First-principles data

Ziman's formula (on r²SCAN's electron-phonon coupling, with PBEsol's spin-orbit correction) gives the lanthanum lead oxide La7Pb3O2 (Cmmm) a rise of the phonon-limited resistivity with temperature at 300 K of 0.353 % per K.

Ziman's formula (on r²SCAN's electron-phonon coupling, with PBEsol's spin-orbit correction) gives the lutetium beryllium germanide LuBeGe (P-6m2) a rise of the phonon-limited resistivity with temperature at 300 K of 0.397 % per K.

Ziman's formula (on r²SCAN's electron-phonon coupling, with PBEsol's spin-orbit correction) gives the lanthanum telluride La2Te (I4/mmm) a rise of the phonon-limited resistivity with temperature at 300 K of 0.342 % per K.

Ziman's formula (on r²SCAN's electron-phonon coupling, with PBEsol's spin-orbit correction) predicts that Sc3MgIr2 (P4/mmm) has a rise of the phonon-limited resistivity with temperature at 300 K of 0.369 % per K.

Ziman's formula (on r²SCAN's electron-phonon coupling, with PBEsol's spin-orbit correction) gives Sc3PtCu2 intermetallic (P-3m1) (spin-orbit: if heavy) a rise of the phonon-limited resistivity with temperature at 300 K of 0.352 % per K.